r2SCAN with spin–orbit coupling predicts that SrAgScF6 [P-31c] has a valence spin splitting of 0.00 meV, a valence spin splitting coefficient α of 0.00 eV Å, a conduction spin splitting of 0.00 meV and a conduction spin splitting coefficient α of 0.00 eV Å. r2SCAN with spin–orbit coupling predicts that calcium zinc oxysulfide (CaZnOS) [Pca2_1] has a valence spin splitting of 0.00 meV and a conduction spin splitting of 0.00 meV. r2SCAN with spin–orbit coupling gives CuInHfSe3 [Cmcm] a valence spin splitting of 0.00 meV, a valence spin splitting coefficient α of 0.00 eV Å, a conduction spin splitting of 0.00 meV and a conduction spin splitting coefficient α of 0.00 eV Å. r2SCAN with spin–orbit coupling gives Ca2Ti3O8 [C2/m] a valence spin splitting of 0.00 meV, a valence spin splitting coefficient α of 0.00 eV Å, a conduction spin splitting of 0.00 meV and a conduction spin splitting coefficient α of 0.00 eV Å. r2SCAN with spin–orbit coupling predicts that LaMgB3O7 [Cmme] has a valence spin splitting of 0.00 meV, a valence spin splitting coefficient α of 0.00 eV Å, a conduction spin splitting of 0.00 meV and a conduction spin splitting coefficient α of 0.00 eV Å. r2SCAN with spin–orbit coupling gives C8H12N6O4 [P2_1/c] a valence spin splitting of 0.00 meV, a valence spin splitting coefficient α of 0.00 eV Å, a conduction spin splitting of 0.00 meV and a conduction spin splitting coefficient α of 0.00 eV Å. r2SCAN with spin–orbit coupling predicts that C6H6KNaO7 [P-1] has a valence spin splitting of 0.00 meV, a valence spin splitting coefficient α of 0.00 eV Å, a conduction spin splitting of 0.00 meV and a conduction spin splitting coefficient α of 0.00 eV Å. r2SCAN with spin–orbit coupling predicts that C18H15N3O4 [P-1] has a valence spin splitting of 0.00 meV, a valence spin splitting coefficient α of 0.00 eV Å, a conduction spin splitting of 0.00 meV and a conduction spin splitting coefficient α of 0.00 eV Å. r2SCAN with spin–orbit coupling predicts that Lu3TaO7 [P-1] has a valence spin splitting of 0.00 meV, a valence spin splitting coefficient α of 0.00 eV Å, a conduction spin splitting of 0.00 meV and a conduction spin splitting coefficient α of 0.00 eV Å. r2SCAN with spin–orbit coupling predicts that Tl2PtU3O12 [R-3m] has a valence spin splitting of 0.00 meV, a valence spin splitting coefficient α of 0.00 eV Å, a conduction spin splitting of 0.00 meV and a conduction spin splitting coefficient α of 0.00 eV Å. r2SCAN with spin–orbit coupling predicts that NaTlCaCl4 [Imma] has a valence spin splitting of 0.00 meV, a valence spin splitting coefficient α of 0.00 eV Å, a conduction spin splitting of 0.00 meV and a conduction spin splitting coefficient α of 0.00 eV Å. r2SCAN with spin–orbit coupling gives pyrite-type RuS2 [Pa-3] a valence spin splitting of 0.00 meV, a valence spin splitting coefficient α of 0.00 eV Å, a conduction spin splitting of 0.00 meV and a conduction spin splitting coefficient α of 0.00 eV Å.